r2SCAN+U run on triclinic MnZrV2O6 [P1] finished: average electron effective mass = 6.20 m_e
r2SCAN+rVV10 run on orthorhombic Cs2CuMoS4 [Fddd] finished: average electron effective mass = 3.10 m_e
r²SCAN run on tetragonal Ga2AsS4 [P4/nnc] finished: average electron effective mass = 3.20 m_e
r2SCAN+U run on monoclinic NaCe2TaO6 [P21/c] finished: average electron effective mass = 4.10 m_e
r2SCAN+rVV10 run on orthorhombic Sr2AlSbSe5 [Cmc21] finished: average electron effective mass = 0.54 m_e
r²SCAN run on tetragonal K4CuNp3O12 [I4/mmm] finished: average electron effective mass = 4.50 m_e
r2SCAN+rVV10 run on monoclinic C12H14N4O2 [P21/c] finished: average electron effective mass = 3.80 m_e
r²SCAN run on SrAu(SeO3)2 [C2/c] finished: average electron effective mass = 9.10 m_e